Computed values

| formula | space group | functional | average volume per atom [Å³ per atom] |
|---|---|---|---|
| Cs2NaGaI6 | Fm-3m | r2SCAN+rVV10 | 41 |
| Cs4Pd3Pt2 | P63/mmc | r²SCAN | 33 |